Computed values

| crystal | symmetry | case | experiment | method | remark | computed bandgap [eV] |
|---|---|---|---|---|---|---|
| ordered FeSn0.5Ge0.5 | Fm-3m | - | - | DFT-PBEsol | - | 0.00 |
| NaHfZrN3 | C2/m | - | - | DD-r²SCANH | - | 3.14 |
| WMoSn | I4/mmm | ε_biax = -1% in the (001) plane | - | optB88-vdW | - | 0.00 |
| Pt2CuIn | Fm-3m | - | - | HSEsol | - | 0.00 |
| ilmenite-type ZnTiO3 | R-3 | - | band gap = 3.1 eV | evGW@r²SCAN | - | 6.17 |
| K2BeGeCl6 | R3 | - | - | DD-r²SCANH | - | 7.48 |
| BaSn2N2 | R-3m | - | - | vdW-DF2 | doubtful: it relaxed to a cell whose proportions differ from the given one's by over 8% | 0.35 |
| In4Ga3P3As4 | R3m | uniaxial strain ε = +3% along [0001] | - | hybrid DFT (HSE06) | - | 0.47 |
| Mg3BN3 | P4/mmm | - | - | DFT (r2SCAN) | - | 0.63 |
| Zr2Co2Sn | Cmmm | - | - | WC | - | 0.00 |
| Zr2Se3Te | P-6m2 | on the lattice of Nb2Se3Te | - | DFT (LDA) | - | 0.00 |
| In2Ga5AlN8 | P3m1 | - | - | DFT-PBEsol | - | 0.39 |
| Hf5ZrO3 | P31m | - | - | hybrid DFT (HSE06) | - | 0.00 |
| Cs4Hg2PAs | P-6m2 | - | - | hybrid DFT (HSE06) | - | 0.00 |
| PbGe | P63mc | with the lattice vectors of SnGe | - | DFT-PBEsol | - | 0.00 |
| NiPt2Ag3Bi6 | R-3 | - | - | hybrid DFT (HSE06) | - | 0.00 |